Simulation summary

rev-vdW-DF2 predicts that an ordered monolayer of the amine C6H7N (R-NH2 → RNH2*, R = phenyl) on clean Ru(0001) (2-molecule cell, 3.97 molecules/nm²) (remark: not checked against measurements) has a reaction energy per molecule (from the uncoated surface and the gas, negative if favourable) of -1.23 eV, a reaction energy per area (from the uncoated surface and the gas, negative if favourable) of -4.9 eV/nm² and a work function of the uncoated surface of 5.34 eV.
PBE0-D3(BJ) on r2SCAN+rVV10 geometries gives the reaction Si-H + H2O → Si-OH + H2 of one molecule with one Si-H bond in amorphous Si46N32C26H28 (SiCN:H, [H] = 21 at.%) (reaction at Si having 1 Si–H, 1 Si–N and 2 Si–C bonds, cleaving a representative 1.48 Å bond to H that is coordinated to 1 Si) (remark: barely checked against measurements; the glass is a bond-switching model; this glass's gap and easiest reactions may be those of defects; probably about 0.2 eV too low, to judge by coupled cluster on molecules) a transition-state energy (relative to the free gas and the empty glass) of 1.31 eV and an activation barrier (from the molecule's lowest state beside the bond) of 1.80 eV.
r2SCAN-D4/SMD//B3LYP-D4 gives the aqueous cleavage of the Ti-N bond of Ti(OH)3-NHTi(OH)3 (a cluster model of the oxidised surface of a nitride of Ti) by NH3 (3 further explicit waters, etchant at 1 mol/L, a path on which the metal first binds the new group) (remark: this method missed its lab check; the change with temperature is unreliable; the metal has fewer neighbors than in many solids, so may react far more easily than its film; the metal may hold too few waters; ωB97M-V's barriers on metals are below measured ones; forms with a further bridge, which can be much lower, were left out) a log10 of the Eyring rate per bond in s⁻¹ (80 °C, 1 mol/L of etchant) of 6.2.
rev-vdW-DF2 gives P in place of one Sc atom 0.2 Å below the Al/Sc-terminated Al3Sc(111) surface (P relaxes off the site) (remark: this method missed its lab check on pure metals) a substitution energy (P taken from gaseous PH3 minus 3/2 H2, Sc returned to solid Sc) of 1.40 eV and a segregation energy (from the like site 4.9 Å deep, negative if this site is favored) of -0.93 eV.
r2SCAN+rVV10 gives the reaction O-SiMe3* + Al2Me6 → O-Al2Me5* + SiMe4 (inhibitor's displacement; following O-H* + SiMe3(NMe2) → O-SiMe3* + HNMe2; the grafted Si is bonded to one O of the surface) on α-cristobalite SiO2(101) with single silanols (one OH per surface Si) at 4.9 per nm² (periodic surface cell, 1.63 nm²) (remark: not checked against measurements; a higher saddle may lie on the way) an activation barrier (from the adsorbed state) of 2.16 eV, a transition-state energy (relative to the separated reactants) of 1.36 eV, a reverse barrier (from the adsorbed products) of 2.29 eV and an overall barrier (largest rise from any state to a later one, desorption included) of 2.16 eV.
r2SCAN+rVV10 predicts that the reaction Ru(tmm)(CO)3 → RuC7H6O3* (in which the surface's Si-N bond parts; Ru(tmm)(CO)3 = tricarbonyl(trimethylenemethane)ruthenium) on amorphous Si3N4 with 4.3 F and 4.3 NH per nm² (1.16 nm² cell) (remark: one patch of a glass that a learned potential made; the slab has a lower form) has a O-Si distance at the transition state (a bond that the reaction forms) of 2.06 Å, a C-N distance at the transition state (a bond that the reaction forms) of 1.71 Å, a Si-N distance at the transition state (a bond that the reaction breaks) of 1.86 Å and a lower bound on the transition state's imaginary frequency of 275 cm-1.
rev-vdW-DF2//r2SCAN+rVV10 predicts that the reaction MoCl5 → MoCl4* + Cl* at a full inhibitor layer of methanesulfonic acid (bound by MeSO3H → CH3SO3* + ½ H2; 6.1 per nm²) on clean W(110) (simulation cell cross-section 1.48 nm²) (remark: not checked against measurements; from a constrained structure, not a true saddle; the adsorbed precursor is ionized, so this holds only at about one per cell) has an activation barrier (from the adsorbed state) of 4.62 eV.
GGA-PBEsol gives Sc3Cu4Si4 (Immm) (r2SCAN structure, axes a < b < c) a ballistic conductance per area (across the (111) plane) of 0.316 ×10¹⁵ S/m².
r²SCAN predicts that Ag_Al in TiAl3 (I4/mmm) (lowest-energy inequivalent site) (remark: not checked against measurements) has a solution energy (against bulk Ag and bulk Al) of 1.16 eV.
HSE06 on r2SCAN geometries predicts that the metal atom (of those within 4 Å) whose 1s level changes most at interstitial H (charge +1) in amorphous multicomponent oxide with In, Ga and Zn cations in a mole ratio of 3:2:1 (remark: such values missed their lab check; a learned potential made the glass) has a size of the quadrupole coupling C_Q of ⁷¹Ga (mean over 4 sites where that is Ga) of 20.0 MHz, a size of the quadrupole coupling C_Q of ⁷¹Ga (lowest of 4 sites where that is Ga) of 14.6 MHz, a size of the quadrupole coupling C_Q of ⁷¹Ga (highest of 4 sites where that is Ga) of 30.1 MHz and a scatter (1σ) of the size of the quadrupole coupling C_Q of ⁷¹Ga (over 4 sites where that is Ga) of 7.0 MHz.
RPBE//rev-vdW-DF2 gives the TaBr5 + AlI3 → AlBrI3 + TaBr4 reaction with all species adsorbed on Al-terminated Al3Ta(110) (remark: this method puts whole depositions too far uphill; a bond is so stretched that an adsorbate may be little more than its pieces) a reaction energy (each species adsorbed separately) of -0.34 eV.
scalar-relativistic r2SCAN gives an isolated pair of neutral N and Kr atoms (lowest electronic state found, positive if the Kr end is positive) a dipole moment (2.6 Å apart) of 0.35 D, a dipole moment (2.8 Å apart) of 0.21 D, a dipole moment (3 Å apart) of 0.12 D and a dipole moment (3.25 Å apart) of 0.06 D.